DFT results

With DSH, we obtain for cadmium sulfate in Cmcm, #63 a computed E$_{gap}$ of 7.18 eV.
Calculations on Al4 As4 Mg1 Se1 in R3m with HSE06 yield a computed E$_{gap}$ of 2.07 eV.